According to r2SCAN ΔSCF on r2SCAN+rVV10 geometries, a surface Ti atom (bonded to 5 O, and to O of the adsorbate; 1.6 Å below the adsorbate-free surface's top heavy atom) beside intact adsorbed H2O2 on hydroxylated anatase TiO2(001), with 4.7 terminal OH per nm² (coverage 0.78 per nm²) (remark: the real surface's full reconstruction is left out; less sure for a transition metal in a compound) has a Ti 2p3/2 relative binding energy (substrate line set to zero) of -0.02 eV, a Ti 2p3/2 CLS in the initial-state approximation, relative to the substrate peak of -0.21 eV and a Ti 2p3/2 XPS shift due to final-state effects, measured from the substrate's own peak of 0.19 eV.